Q: What does r2SCAN+rVV10 give for K2Sc2USe6 [C2/m]?
A: The density of states effective mass for electrons is 11 m₀, the effective conduction band density of states (300 K) is 9.6e+20 cm⁻³, the energy difference from the first conduction band to the next with the same spin is 0.15 eV, the hole eff. mass is 5.2 m₀, the hole DOS mass m$_{dh}$ is 5.3 m₀ and the effective valence band density of states (300 K) is 3e+20 cm⁻³.

Task: estimate the r²SCAN result for LaMg2Ga2 [I4/mmm].
Answer: N(E$_F$) 0.33 per eV per atom

Task: estimate the r2SCAN+rVV10 result for Na$_3$Sr$_2$YbBi$_3$ [No. 38].
Answer: PDOS(E$_F$) of strontium 4d orbitals per eV per atom of Sr 0.011, PDOS(E$_F$) of ytterbium 5d orbitals per eV per atom of Yb 0.011, PDOS(E$_F$) of ytterbium 4f orbitals per eV per atom of Yb 0.72, PDOS(E$_F$) of bismuth 6s orbitals per eV per atom of Bi 0.003 and PDOS(E$_F$) of bismuth 6p orbitals per eV per atom of Bi 0.004

Task: estimate the r²SCAN result for Ba$_2$AgAtO$_6$ [No. 148].
Answer: distance between the nearest astatine and oxygen atoms 2.04 angstrom, distance between the nearest silver and oxygen atoms 2.27 angstrom and distance between the nearest barium and oxygen atoms 2.80 angstrom